Calculated properties

- V_O + H + F complex near the a-HfO2/a-InGaZnO4 interface, in the amorphous HfO2, 0.0 Å away from interface 1: DFT (r2SCAN) (remark: one site in one model; includes a wider rearrangement of the stack; a lower structure may be missing; not checked against measurements) passivation reaction energy (negative if exothermic) exchanging atoms with H2 molecules and F2 molecules (Fermi level at mid-gap of amorphous InGaZnO4) -4.81 eV, passivation reaction energy (negative if exothermic) from HF (Fermi level at mid-gap of amorphous InGaZnO4) -1.99 eV
- Al/Ru-terminated RuAl(110) with adsorbed Al(CH3)Cl: rev-vdW-DF2 shortest bond from adsorbate Al to surface Ru 2.45 Å, shortest bond from adsorbate Al to surface Al 2.94 Å, shortest bond from adsorbate Cl to surface Ru 2.53 Å, Al-C bond length within the adsorbate 1.97 Å, C-H bond length within the adsorbate 1.10 Å, Al-Cl bond length within the adsorbate 2.27 Å
- parallel bilayer of WSi2N4 in AbBcBbA AbBcBbA stacking, biaxial strain of -4%, stacking sequence read from the bottom up, capital letters denote anions: r2SCAN+rVV10 (remark: not checked against measurements) energy relative to AbBcBbA BcCaCcB stacking 51.30 meV per unit cell, interlayer spacing between the facing atomic planes 3.407 Å
- wurtzite aluminum nitride, H_i-Be_Al complex, total magnetization (μB): 1 for q = -1, 0 for q = -2: DFT (r2SCAN) (remark: one charge is never the lowest (negative U); the pair isn't bound at some charges; such energies were too low in their lab check) vertical emission energy if radiative (electron capture at charge -1) 1.00 eV, vertical photoionization energy (electron release from charge -2) 3.60 eV, vertical emission energy if radiative (hole capture at charge -2) 1.30 eV, vertical photoionization energy (hole release from charge -1) 3.91 eV
- α-alumina in R-3c, rhombohedral, Ge_Al-C_Al complex, charge +1, spin 1/2, about C3 symmetry, nucleus: Al with 6 O at 1.82 to 2.16 Å, 2.99 Å from the atom with the most spin, mean of 3 alike: hybrid DFT (HSE06) quadrupole coupling eQVzz/h of ²⁷Al 5.03 MHz, field-gradient asymmetry η 0.50, net spin on the atom (in its Voronoi cell) 0.003 electrons, net s spin on the atom (in its PAW sphere) 0.001 electrons, net p spin on the atom (in its PAW sphere) 0.001 electrons, net d spin on the atom (in its PAW sphere) 0.001 electrons
- GaN (10-10) slab with every top Ga bonded to one OH and every top N to one H, after swapping 4.1 OH/nm² for F, 0.99 nm² surface cell: r2SCAN+rVV10 (remark: from a provisional projection) mean ICOHP of the intact back bonds to N before the modification (surface Ga bonded to 1 F of the added atoms) -5.52 eV, mean ICOHP of the intact back bonds to N after the modification (surface Ga bonded to 1 F of the added atoms) -5.61 eV
- α-cristobalite SiO2(101) surface with 4.9 single silanol groups per nm², Zr atom (in a molecule with no bond to the surface; bonded to 4 N) of intact adsorbed Zr(NEtMe)4, areal coverage of 0.61 per square nanometer: r2SCAN ΔSCF on r2SCAN+rVV10 geometries (remark: its lab check passed, but had no case like this; its calibration, in a metal, may not carry over; at best metastable, as a reacted form is lower; less sure for a transition metal in a compound) core-level Zr 3d5/2 binding energy (from the vacuum level of the adsorbate-free surface, calibrated to one measured line) 185.46 eV
- the transition state for diffusion of B into the Cu(100) surface, 1.7 B atoms/nm², between its most stable site on the surface and that up to 2.15 Å deep: rev-vdW-DF2 vibrational frequency of B in the fixed host (lower of two modes across the path) 491 cm⁻¹, vibrational frequency of B in the fixed host (higher of two modes across the path) 602 cm⁻¹